Within PBE, HfTiO4 in Pmma (Pmma order with 0% unlike pairs) (remark: doubtful: it includes the strain energy of another functional's geometry) is found to have an energy relative to the Pmn21 order of -4.578 meV/atom. Within LDA, Cu3PS4 in P2_1 (remark: doubtful: it includes the strain energy of another functional's geometry) is found to have an energy relative to the Pmn21 order of 120.2 meV/atom. Within LDA, InGaAs2 in Aem2 is found to have an energy relative to the Pmn21 order of -3.126 meV/atom. ordered Ge0.5Si0.5O2 in P2/m was studied in revTPSS (remark: doubtful: it includes the strain energy of another functional's geometry), where its energy relative to the Pmn21 order equals -2.709 meV/atom. Within rigid-ion Morse (force field), ordered Mg0.5Zn0.5O in Pmc2_1 is found to have an energy relative to the Pmn21 order of -0.202 meV/atom. YTaO4 in C2/c was studied in HSE06 (remark: doubtful: it includes the strain energy of another functional's geometry), where its energy relative to the Pmn21 order equals 60.02 meV/atom. ordered Mg0.25Zn0.75O in Pmc2_1 (Pmc21 ordering, 42% unlike pairs) was studied in SevenNet-0 (machine-learned potential), where its energy relative to the Pmn21 order equals 0.190 meV/atom. MnFeP2 in Cc was studied in r2SCAN (remark: doubtful: it includes the strain energy of another functional's geometry), where its energy relative to the Pmn21 order equals -38.51 meV/atom.